Simulation summary

orthorhombic Ag2S3 [Fdd2] was studied in r2SCAN meta-GGA (remark: without LO-TO splitting), where its highest zone-center phonon frequency equals 455 cm⁻¹.
tetragonal Hg5S2Se2Te [I-4m2] was studied in PET-OMat-S (machine-learned potential) (remark: without LO-TO splitting), where its highest zone-center phonon frequency equals 224 cm⁻¹.